First-principles data

At the BEEF-vdW on rescaled rev-vdW-DF2 geometries level, interstitial O in the subsurface of Al-terminated NiAl(100) (the most weakly bound atom of an adsorbed layer of 4.5 O atoms/nm² (3 per cell), with the others left on the surface, most stable site up to 2.15 Å deep) (remark: the same calculation in rev-vdW-DF2 missed its lab check on pure metals; the layer reconstructs the surface, and other reconstructions may be lower; a host atom moved far off its site) shows an E − E(O on surface) of 2.16 eV.
At the rev-vdW-DF2 level, subsurface interstitial O under the Ni/Si-terminated NiSi(010) surface (axes b < a < c, the most weakly bound atom of an adsorbed layer of 5.2 O atoms/nm² (3 per cell), with the others left on the surface, most stable site up to 2.15 Å deep) (remark: this method missed its lab check on pure metals; a whole plane shifted sideways, so it may depend on the slab's size; metastable, as a structure with a displaced host atom lies lower) shows an E − E(O on surface) of 1.81 eV.
According to RPBE on rescaled rev-vdW-DF2 geometries, subsurface interstitial O under the Si-terminated MnP-type RhSi(011) surface (axes b < a < c, the most weakly bound atom of an adsorbed layer of 10.1 O atoms/nm² (8 per cell), with the others left on the surface, most stable site 2.15 to 4.3 Å deep) (remark: the same calculation in rev-vdW-DF2 missed its lab check on pure metals; the layer reconstructs the surface, and other reconstructions may be lower; a whole plane shifted sideways, so it may depend on the slab's size; reference state: metastable, as a structure with a displaced host atom lies over 1 eV lower) has an E − E(O on surface) of 0.81 eV.
According to rev-vdW-DF2, interstitial O in the subsurface of Sc-terminated ScSi(010) (axes c < a < b, the most weakly bound atom of an adsorbed layer of 10.3 O atoms/nm² (6 per cell), with the others left on the surface, most stable site up to 2.15 Å deep) (remark: this method missed its lab check on pure metals; a whole plane shifted sideways, so it may depend on the slab's size; metastable, as a structure with another adatom moved lies lower; reference state: metastable, as a structure with a displaced host atom lies lower) has an E − E(O on surface) of 0.47 eV.
At the rev-vdW-DF2 level, Si-terminated C49-TiSi₂(021) slab with O in a subsurface interstitial position (axes a < c < b, the most weakly bound atom of an adsorbed layer of 9.8 O atoms/nm² (8 per cell), with the others left on the surface, most stable site 2.37 to 4.73 Å deep) (remark: this method missed its lab check on pure metals; the real surface would probably be partly covered by its own adatoms; the layer reconstructs the surface, and other reconstructions may be lower; a whole plane shifted sideways, so it may depend on the slab's size) shows an E − E(O on surface) of 2.26 eV.
According to rev-vdW-DF2, subsurface interstitial O under the Si-terminated NbSi2(10-12) surface (the most weakly bound atom of an adsorbed layer of 9.8 O atoms/nm² (10 per cell), with the others left on the surface, most stable site 2.15 to 4.3 Å deep) (remark: this method missed its lab check on pure metals; the layer reconstructs the surface, and other reconstructions may be lower; reference state: metastable, as a structure with one of the layer's atoms under the surface lies lower) has an E − E(O on surface) of 2.66 eV.
At the rev-vdW-DF2 level, atomic oxygen occupying a subsurface interstice of silicon/titanium-terminated TiSi(210) (axes b < c < a, the most weakly bound atom of an adsorbed layer of 10.3 O atoms/nm² (10 per cell), with the others left on the surface, most stable site 2.15 to 4.3 Å deep) (remark: this method missed its lab check on pure metals) shows an E − E(O on surface) of 1.83 eV.
At the r2SCAN+rVV10 on rescaled rev-vdW-DF2 geometries level, interstitial O in the Ru(101̄0) subsurface (the most weakly bound atom of an adsorbed layer of 14.4 O atoms/nm² (10 per cell), with the others left on the surface, most stable site 2.15 to 4.3 Å deep) (remark: the same calculation in rev-vdW-DF2 missed its lab check on pure metals; reference state: metastable, as a structure with a displaced host atom lies lower) shows an E − E(O on surface) of 0.90 eV.